Simulation summary

r2SCAN-D4//ωB97X-D3(BJ) predicts that the formation of [IrH$_{2}$(acac)(CO)$_{2}$] by gas-phase oxidative addition of H$_{2}$ to [Ir(acac)(CO)$_{2}$] (acac: acetylacetonate) (remark: the same calculation in ωB97M-V missed its lab check on transition metals' reaction enthalpies) has a ΔH of reaction at 298 K of 1.6 kJ/mol.

DFT-HSE06 gives an O vacancy with 2 neighboring O replaced by 2 N, near the a-Al$_{2}$O$_{3}$/a-InGaZnO$_{4}$ interface (0.2 Å into the amorphous InGaZnO4 from interface 1) (remark: one site in one model) a net spin magnetic moment in charge state +1 of 1 Bohr magnetons and a largest atomic Hirshfeld spin population, on N, charge state +1 of 0.76 Bohr magnetons.

DFT-HSE06 predicts that the vacancy–H complex (V$_{\mathrm{Ga}}$–H$_{\mathrm{i}}$) in gallium arsenide (GaAs) (charge -1, spin 1/2, about Cs symmetry, nucleus: Ga with 4 As at 2.46 to 2.49 Å, 2.47 Å from the atom with the most spin, mean of 2 alike) (remark: probably depends on the cell's size) has a spin-up minus spin-down electron count in the atom's Voronoi cell of 0.031 electrons, an integrated s spin density inside the atomic PAW sphere of 0.001 electrons, a p-projected spin magnetization within the atom's PAW sphere of 0.021 electrons and a d-orbital spin population in the atom's PAW sphere of 0.006 electrons.

ωB97M-V//ωB97X-D3(BJ) predicts that the gas-phase dissociation MoCl3(NCMe)2⁻ (in loosely held pieces) → MoCl3(NCMe)⁻ + MeCN (NCMe: acetonitrile) (remark: not checked against measurements) has a ΔE$_{diss}$(0 K) of 0.56 eV.

RPBE//rev-vdW-DF2 gives CH$_{2}$CHCCH(ads) → CHCHCCH(ads) + H(ads) on Al-terminated θ-phase CuAl$_{2}$(001) (remark: not checked against measurements) an energy of reaction with all species adsorbed separately of 0.45 eV.

DFT-PBEsol predicts that boron incorporated interstitially at the coincidence phase boundary between (111)-oriented CoSi$_{2}$ and (111)-oriented cubic (3C) SiC with each terminated by Si (one solute atom per 1.10 nm², matched at 9:13 surface cells, rotated by 13.9°, SiC strained by 1.5% and 1.5%) (remark: the same calculation in r2SCAN missed its lab check; an idealized interface, with no sites tried inside the SiC; includes a transfer of charge that parted faces wouldn't have) has a Rice-Wang change in work of separation per solute atom, solute on the SiC fracture surface (negative if embrittling) of -0.34 eV.

transition-state theory on r2SCAN+rVV10 gives the etch step (*Si)SiF3 + HF(g) → *SiH + SiF4(g) (HF breaking the last Si-Si back bond; once the site has reacted with 2 HF) on Si$_{0.5}$Ge$_{0.5}$(100)-(2×1):H (one H per dimer atom) (at the Si that starts bonded to F at 1.58, F at 1.59, F at 1.59 and Si at 2.33 Å, whose 2.33 Å bond breaks, 1.22 nm² cell) (remark: this method missed its lab check on barriers; one random arrangement of the alloy) a base-10 logarithm of the reaction rate in s⁻¹ per unoccupied site, starting from the gaseous reactant at 1 Torr and 25 °C of -15.1, a base-10 logarithm of the reaction rate in s⁻¹ per unoccupied site, starting from the gaseous reactant at 1 Torr and 250 °C of -7.4, a base-10 logarithm of the reaction rate in s⁻¹ per unoccupied site, starting from the gaseous reactant at 1 Torr and 600 °C of -3.2, a log10(k/s⁻¹) for barrier crossing from the adsorbed state at 25 °C of -9.6 and a log10(k/s⁻¹) for barrier crossing from the adsorbed state at 250 °C of -0.3.

HISS predicts that vacant Ga site near the interface of pseudomorphic Al$_{0.5}$Ga$_{0.5}$N on GaN(0001) (6.0 Å into the Al0.5Ga0.5N from interface 2, the N face, (000-1), of GaN against Al0.5Ga0.5N, at a site bonded to 4 N) (remark: one site in one model; the same calculation in HSE06 missed its lab check) has an effective correlation energy U_eff at charge state -1 of 0.54 eV.

optB88-vdW//rev-vdW-DF2 gives the reaction Ru(EtCp)* + O* → Ru* + cyclo[C(CH2CH3)(O)CHCHCHCH]* on Ru(10-15) (remark: the same calculation in rev-vdW-DF2 missed its lab check; the saddle is only one stage's, and another may be higher; the barrier may be far too high, as the path may not begin at the reactant's lowest pose; DFT didn't follow the whole path) an E$_{act}$ vs. separately adsorbed reactants of 2.64 eV.

HSE06 on r2SCAN+rVV10 geometries gives the antipolar Pbca phase of ZrO$_{2}$ with 6.25% Ge substitution on the cation sublattice (clamped to the polar phase's (111) plane at 0% biaxial strain, in its own lowest orientation, one quasi-random Zr30Ge2O64 cell) (remark: not checked against measurements) a ΔE relative to the polar Pca2_1 film of 32.0 meV per formula unit.

DD-PBE0 on HSE06 geometries predicts that Mg on Al's site in alpha-Al2O3 (R-3c) (charge +1, spin 1, about C1 symmetry, nucleus: O with 4 Al at 1.87 to 2.02 Å, 2.48 Å from the atom with the most spin) has a ¹⁷O hyperfine coupling (A$_{xx}$ + A$_{yy}$ + A$_{zz}$)/3 of -9.95 MHz, a ¹⁷O anisotropic HFCC A$_{aniso}$ (A∥ = A$_{iso}$ + 2A_aniso) of -10.8 MHz, a ¹⁷O quadrupolar coupling constant C$_{Q}$ of -1.00 MHz and a spin-up minus spin-down electron count in the atom's Voronoi cell of 0.121 electrons.

DFT-HSE06 predicts that interstitial H in amorphous In-Ga-Zn oxide (In:Ga:Zn = 1:4:1) (174-atom sample no. 1) (remark: a learned potential made the glass; not checked against measurements; the RPA puts such levels lower in energy) has a +1/-1 charge-state transition level measured downward from the CBM (each charge at its preferred site, non-hydride configurations excluded at -1) of -0.30 eV and a thermodynamic (+1/-1) level measured downwards from the conduction band minimum, with the site optimized separately for each charge state of -0.30 eV.

PBEsol + Boltzmann transport with a constant mean free path predicts that tantalum ruthenium boride (TaRuB) (No. 51) (r2SCAN structure, axes b < c < a) (remark: not checked against measurements) has a transverse Lorentz-force magnetoresistance Δρ/ρ (mean over three axes, B × MFP = 100 T nm) of 2.1 %, a transverse Lorentz-force magnetoresistance Δρ/ρ (mean over three axes, B × MFP = 1000 T nm) of 58 %, a longitudinal Lorentz-force magnetoresistance Δρ/ρ$_{0}$ (three-axis mean, B × mean free path = 100 T nm) of 0.81 % and a longitudinal Lorentz-force magnetoresistance Δρ/ρ$_{0}$ (three-axis mean, B × mean free path = 1000 T nm) of 12 %.

ωB97M-V//r2SCAN+rVV10 predicts that H2S adsorbed on bare monoclinic WO3(001) (coverage 0.92 per nm², intact) (remark: not checked against measurements) has a binding energy to the surface (negative if bound) of -0.79 eV.

DFT-HSE06 predicts that interstitial Sc in silicon (Si) (charge +1, spin 1, about C3v symmetry, nucleus: Si with 4 Si at 2.35 to 2.36 Å, 5.97 Å from the atom with the most spin, mean of 3 alike) (remark: the ground state is unsure; the isotropic part lacks core polarization) has a weakest principal silicon-29 hyperfine coupling of -8.56 MHz, an intermediate-magnitude principal value of the ²⁹Si hyperfine tensor of -8.69 MHz and a ²⁹Si principal hyperfine coupling constant of largest magnitude of -9.16 MHz.

PBEsol on HSE06 geometries predicts that Zn on Ga's site in InGaZnO4 (P2/m) (Ga and Zn ordered in rows, charge 0, spin 1/2, about Cs symmetry, nucleus: In with 6 O at 2.15 to 2.25 Å, 3.15 Å from the atom with the most spin) has a ¹¹⁵In nuclear quadrupole coupling constant of 186 MHz and a spin-up minus spin-down electron count in the atom's Voronoi cell of -0.001 electrons.

DFT-r2SCAN gives the Ge–N complex (Ge$_{\mathrm{Si}}$–N$_{\mathrm{O}}$) in alpha-quartz silica (charge -1) an O Bader charge (one atom, 2.2 Å from the defect center) of -1.49 e, a Si Bader charge (one atom, 2.2 Å from the defect center) of 3.20 e, an O Bader charge averaged over 2 atoms located 2.3 Å from the center of the defect of -1.49 e, an O Bader charge (one atom, 3.0 Å from the defect center) of -1.64 e, a Si Bader charge (one atom, 3.1 Å from the defect center) of 3.25 e and an O Bader charge (one atom, 3.2 Å from the defect center) of -1.63 e.

DFT-r2SCAN gives an O atom (bonded to 2 In and 2 Zn; 3.98 Å from the defect) at an O vacancy holding one H (charge -1; as H on metal; the missing O was bonded to 2 In, 1 Ga and 1 Zn; nearest metals In at 1.8 Å, In at 1.9 Å, In at 2.7 Å, In at 3.3 Å and Ga at 3.6 Å) in amorphous multicomponent oxide with In, Ga and Zn cations in a mole ratio of 5:1:3 (remark: not checked against measurements; a learned potential made the glass; it may ionize in a larger cell; metals trap two of the electrons, and in HSE06 such forms are almost never as stable as charge +1; without the cell's charged background, about 0.2 eV higher per unit of positive charge; with the core hole its sign may differ) an initial-state O 1s core-level shift (CLS) from the mean O binding energy in the defect-free film of 0.07 eV and a defect-induced initial-state shift in the O 1s binding energy of the same atom of -0.29 eV.

r2SCAN+rVV10 gives the reaction MoO2Cl2 → MoO2Cl* + Cl* at a full inhibitor layer of acetic acid (bound by AcOH → C2H3O2* + ½ H2; 7.4 per nm²), less one molecule per cell, on clean (110) surface of tungsten (1.48 nm² cell) (remark: not checked against measurements; a product has no bond to the surface, and might desorb; the inhibitors move aside, over an unknown barrier) an adsorbed-product state energy with respect to the isolated reactants of 0.17 eV.

scalar-relativistic r2SCAN predicts that the isolated neutral Ga–Ba diatomic system (lowest electronic state found, classical scattering by the repulsive part of the potential, by centre-of-mass energy) (remark: not checked against measurements) has a diffusion cross section at 100 eV of 4.92 Å², a diffusion cross section at 300 eV of 3.01 Å², a diffusion cross section at 1000 eV of 1.67 Å² and a diffusion cross section at 3000 eV of 0.881 Å².

rev-vdW-DF2 predicts that MoO(NH)(OH)(ad) → MoO$_{2}$(NH)(ad) + H(ad) on β-Mo$_{2}$N(001) (Mo/N-terminated) (remark: the program warned about an electronic state) has an O-H separation at the saddle point for the dissociating bond of 1.28 angstrom, a ν‡ (magnitude of the imaginary frequency, fixed slab) of 1397 cm^-1, a net Bader charge of the adsorbate at the transition state of -1.19 e and a ZPE correction to E$_{a}$,fwd of -0.19 eV.

DFT-HSE06 predicts that B on C's site next to O on C's site in 4H-SiC (P63mc) (in its lowest form at each charge) (remark: a charge isn't stable at this strain; not checked against measurements) has a defect level E(+1/0) − E$_{v}$, (001) biaxial strain of -2% of 2.628 eV.

r2SCAN+rVV10 gives polar o-ZrO$_{2}$ co-doped on the cation sublattice with Sc (6.25%) and Ta (6.25%) (stress-free, one quasi-random Zr28Sc2Ta2O64 cell, uniform polarization reversal through the tetragonal structure) a transition-state volume per cation of 33.73 Å^3 and a calculated electronic band gap (at the transition state) of 4.3 eV.

rev-vdW-DF2 on r2SCAN+rVV10 geometries predicts that one Ne atom in hydrogenated amorphous silicon nitride (SiN:H) with 20% H (modelled as Si44N62H26) (at one cell's lowest site, centred 2.27 Å from the nearest atom of the undisturbed glass, closest contact Ne to H 2.31 Å) (remark: not checked against measurements; the glass is a bond-switching model) has an E$_{sol}$ (vs. free gas, < 0 if bound) of 0.03 eV.